First-principles data

formula  space group  system  theory  remark  result
Fe3GaO6  R3  -1% biaxial strain in the (0001) plane  PBE  -  largest atomic spin magnetic moment 3.758 μ_B; strain energy per atom 2.530 meV/atom; average in-plane stress (tensile positive) -3.598 GPa
Ta2PdCoSi4  Pm  at 3 GPa  r2SCAN  -  mean density of states in a window of roughly ±0.2 eV centred on EF 0.458 states/eV per atom
Sc2InAlN4  Pmmm  -  PBE  doubtful: it includes the strain energy of another functional's geometry  formation energy -1.06 eV/atom
Ruddlesden-Popper Sr2ZrO4  I4/mmm  -  rigid-ion Morse (force field)  -  atomic volume 15.8 A^3/atom
MoVS4  P-6m2  on the lattice of MoVSe4  rev-vdW-DF2  -  magnetization M 0.14 μB/atom
Fe2Co6NiSi3  I4/mmm  -2% uniaxial strain along [100]  vdW-DF-cx  -  mean density of states in a window of roughly ±0.4 eV centred on EF 0.924 states/eV per atom; near-EF spin polarization -46.15 %; largest atomic spin magnetic moment 2.742 μ_B
Al2SnO5  Pnma  -  MACE-MPA-0+D3(BJ) (machine-learned potential)  -  atomic volume 11.8 A^3/atom
PbSb2O6-type calcium metaantimonate  -  -  RPBE  doubtful  direction-averaged hole mass mh (harmonic mean) 3.958 m_e
MgCd3Hg3Te7  R3m  +2% biaxial strain in the (0001) plane  PET-OMat-S (machine-learned potential)  -  atomic volume 37.3 A^3/atom
WO3  P-421m  +1.5% uniaxial strain along [110], other dimensions held  r2SCAN  without LO-TO splitting  highest optical phonon frequency at Γ 1041 cm⁻¹
PtCoNi2B2  Fmm2  -  MS2  -  magnetization M 0.22 μB/atom
HfSSe  P2/m  +1% uniaxial strain along [001]  rev-vdW-DF2  -  strain energy per atom 0.931 meV/atom; uniaxial stress (tension positive) 1.242 GPa
yttrium monotelluride (YTe)  P-6m2  -  PBE  -  lowest zone-center optical phonon frequency (negative if imaginary) 153.2 cm⁻¹
ordered Sc0.5Ga0.5N  R-3m  on the lattice of ScInN2  PBE0  -  calculated direct band gap 3.050 eV
3R-MoSSe  -  +1% uniaxial strain along [11-20]  r2SCAN  doubtful  electron effective mass m* 0.61 m_e
InAuSb2  R3m  -  PBE  -  D_calc 6.979 g/cc; mean distance to the closest neighbouring atom 2.747 Å; a 4.540 Å; cell length c 22.20 Å; average nearest-neighbor distance at the 4-coordinate Au site 2.718 Å